Calculated properties

Q: What does PBEsol give for the (110) surface of Fe3Ni2 (space group I4/mmm) (3.5 Å film)?
A: The D(E) averaged from about 0.2 eV below to about 0.2 eV above E_F is 1.021 states/eV per atom, the spin polarisation in the vicinity of the Fermi level is -66.30 % and the highest spin moment of any atom is 2.968 μB.

Task: estimate the PW91 result for a (001)-oriented surface of C54 TiSi2 (t_film = 10.6 Å).
Answer: D(E) averaged from about 0.2 eV below to about 0.2 eV above E_F 0.563 states/eV per atom

Task: estimate the PBE result for a (100)-oriented surface of MnP (space group No. 62) (t_film = 7.7 Å).
Answer: D(E) averaged from about 0.2 eV below to about 0.2 eV above E_F 0.670 states/eV per atom, spin polarisation in the vicinity of the Fermi level -11.50 % and highest spin moment of any atom 2.642 μB

Task: estimate the PBEsol result for the (111) surface of Al3Ag (space group Pm-3m) (7.0 Å film).
Answer: D(E) averaged from about 0.2 eV below to about 0.2 eV above E_F 0.376 states/eV per atom